{"compound": "Ni₂Au₃Zn₄", "space_group": "C2/m", "method": "r2SCAN meta-GGA", "E_form [eV/atom]": -0.18}